First-principles data

r2SCAN meta-GGA gives Na2LaNpO6 (P21/c) a per-atom electron population of the occupied Np(5f) states of 3.5, a Np 5f-band center vs. VBM (occupied states) of -1.87 eV, a per-atom electron population of the occupied O(2p) states of 4.6 and an O 2p-band center vs. VBM (occupied states) of -1.75 eV.

r2SCAN meta-GGA predicts that Ca2PdN (Cmcm) has a per-atom electron population of the occupied Pd(4d) states of 9.7, a DOS-weighted average of E − EF over occupied Pd 4d states of -2.17 eV, a per-atom electron population of the occupied N(2p) states of 4.8 and a DOS-weighted average of E − EF over occupied N 2p states of -1.13 eV.

r²SCAN+rVV10 gives monoclinic CaIn₂Bi₃ (C2/c) a per-atom electron population of the occupied In(5s) states of 1.4, a DOS-weighted average of E − EF over occupied In 5s states of -4.87 eV, a per-atom electron population of the occupied In(5p) states of 1.8, a per-atom electron population of the occupied Bi(6s) states of 1.8, a DOS-weighted average of E − EF over occupied Bi 6s states of -10.83 eV and a per-atom electron population of the occupied Bi(6p) states of 3.4.

r2SCAN meta-GGA gives tetragonal TaNi₉Sn₂ (P4/mmm) a per-atom electron population of the occupied Sn(5p) states of 3.0 and a DOS-weighted average of E − EF over occupied Sn 5p states of -4.80 eV.

r²SCAN+rVV10 gives tetragonal CuAl₅Te₈ (P4̄2m) a per-atom electron population of the occupied Cu(3d) states of 9.8, a Cu 3d-band center vs. VBM (occupied states) of -1.75 eV, a per-atom electron population of the occupied Al(3p) states of 1.8, a per-atom electron population of the occupied Te(5s) states of 1.7, a Te 5s-band center vs. VBM (occupied states) of -11.54 eV and a per-atom electron population of the occupied Te(5p) states of 4.4.

r2SCAN meta-GGA predicts that LaAu2GaAl (P4/nmm) has a per-atom electron population of the occupied La(5d) states of 2.1, a DOS-weighted average of E − EF over occupied La 5d states of -2.34 eV, a per-atom electron population of the occupied La(4f) states of 0.2, a DOS-weighted average of E − EF over occupied La 4f states of -1.91 eV, a per-atom electron population of the occupied Au(5d) states of 9.5 and a DOS-weighted average of E − EF over occupied Au 5d states of -5.22 eV.

r²SCAN+rVV10 gives cubic Mg₃Sb₂ (Ia3̄) a per-atom electron population of the occupied Sb(5s) states of 1.8, a Sb 5s-band center vs. VBM (occupied states) of -8.78 eV, a per-atom electron population of the occupied Sb(5p) states of 5.0 and a Sb 5p-band center vs. VBM (occupied states) of -1.80 eV.

r2SCAN meta-GGA gives orthorhombic Co₅NiIr₆ (Immm) a per-atom electron population of the occupied Co(3d) states of 7.6, a DOS-weighted average of E − EF over occupied Co 3d states of -2.97 eV, a per-atom electron population of the occupied Ni(3d) states of 8.7, a DOS-weighted average of E − EF over occupied Ni 3d states of -2.37 eV, a per-atom electron population of the occupied Ir(5d) states of 8.0 and a DOS-weighted average of E − EF over occupied Ir 5d states of -3.56 eV.

r²SCAN+rVV10 gives triclinic RbBrCl₃ (P1) a per-atom electron population of the occupied Rb(4p) states of 6.0, a Rb 4p-band center vs. VBM (occupied states) of -9.01 eV, a per-atom electron population of the occupied Br(4p) states of 4.9, a Br 4p-band center vs. VBM (occupied states) of -2.11 eV, a per-atom electron population of the occupied Cl(3p) states of 5.3 and a Cl 3p-band center vs. VBM (occupied states) of -1.86 eV.

r²SCAN+U gives monoclinic Sm₂CoPdO₆ (P2₁/c) a per-atom electron population of the occupied O(2p) states of 4.9 and an O 2p-band center vs. VBM (occupied states) of -2.99 eV.

r2SCAN meta-GGA gives Sc2Ti2BiSb (I4mm) a per-atom electron population of the occupied Sc(3d) states of 2.0, a DOS-weighted average of E − EF over occupied Sc 3d states of -1.72 eV, a per-atom electron population of the occupied Ti(3d) states of 3.0, a DOS-weighted average of E − EF over occupied Ti 3d states of -1.26 eV, a per-atom electron population of the occupied Bi(6s) states of 1.6 and a DOS-weighted average of E − EF over occupied Bi 6s states of -11.79 eV.

r2SCAN meta-GGA predicts that tetragonal IrB (P4/nmm) has a per-atom electron population of the occupied Ir(5d) states of 7.7, a DOS-weighted average of E − EF over occupied Ir 5d states of -4.03 eV, a per-atom electron population of the occupied B(2p) states of 2.4 and a DOS-weighted average of E − EF over occupied B 2p states of -6.18 eV.